Computed values

TmBr<sub>2</sub>F [Immm] by r2SCAN+rVV10 => electron effective mass parallel to the layers 0.58 m_e, electron effective mass for density of states calculations 0.95 m_e, effective density of states in the conduction band at 300 K 2.3e+19 cm⁻³, spacing of the two lowest CBs 1.89 eV, hole effective mass m<sub>h</sub>* 2.0 m_e, hole effective mass parallel to the layers 1.6 m_e
HoSCl [Pmmn] by r2SCAN+rVV10 => electron effective mass parallel to the layers 0.73 m_e, electron effective mass for density of states calculations 0.90 m_e, effective density of states in the conduction band at 300 K 2.2e+19 cm⁻³, spacing of the two lowest CBs 0.14 eV, hole effective mass m<sub>h</sub>* 0.55 m_e, hole effective mass parallel to the layers 0.37 m_e
TlHCl<sub>4</sub> [C2/c] by r2SCAN+rVV10 => electron effective mass parallel to the layers 0.76 m_e, electron effective mass for density of states calculations 0.92 m_e, effective density of states in the conduction band at 300 K 2.2e+19 cm⁻³, spacing of the two lowest CBs 0.25 eV, hole effective mass m<sub>h</sub>* 3.0 m_e, hole effective mass parallel to the layers 2.1 m_e
CdAlBr<sub>4</sub> [P-1] by r2SCAN+rVV10 => electron effective mass parallel to the layers 0.74 m_e, electron effective mass for density of states calculations 0.65 m_e, effective density of states in the conduction band at 300 K 1.3e+19 cm⁻³, spacing of the two lowest CBs 1.33 eV, hole effective mass m<sub>h</sub>* 4.8 m_e, hole effective mass parallel to the layers 5.2 m_e
KTl<sub>2</sub>VO<sub>4</sub> [Pmn2<sub>1</sub>] by r2SCAN+rVV10 => electron effective mass parallel to the layers 0.68 m_e, electron effective mass for density of states calculations 1.5 m_e, effective density of states in the conduction band at 300 K 4.4e+19 cm⁻³, spacing of the two lowest CBs 0.40 eV, hole effective mass m<sub>h</sub>* 1.7 m_e, hole effective mass parallel to the layers 1.2 m_e
BaHfBr<sub>6</sub> [C2/m] by r2SCAN+rVV10 => electron effective mass parallel to the layers 1.3 m_e, electron effective mass for density of states calculations 1.3 m_e, effective density of states in the conduction band at 300 K 3.6e+19 cm⁻³, spacing of the two lowest CBs 0.19 eV, hole effective mass m<sub>h</sub>* 2.1 m_e, hole effective mass parallel to the layers 5.6 m_e
Li2TeO3 [C2/c] by r2SCAN+rVV10 => electron effective mass parallel to the layers 1.4 m_e, electron effective mass for density of states calculations 3.8 m_e, effective density of states in the conduction band at 300 K 1.9e+20 cm⁻³, spacing of the two lowest CBs 0.32 eV, hole effective mass m<sub>h</sub>* 4.5 m_e, hole effective mass parallel to the layers 4.5 m_e
GaRhF<sub>6</sub> [C2/m] by r2SCAN+rVV10 => electron effective mass parallel to the layers 2.4 m_e, electron effective mass for density of states calculations 6.5 m_e, effective density of states in the conduction band at 300 K 4.2e+20 cm⁻³, spacing of the two lowest CBs 0.17 eV, hole effective mass m<sub>h</sub>* 7.4 m_e, hole effective mass parallel to the layers 5.1 m_e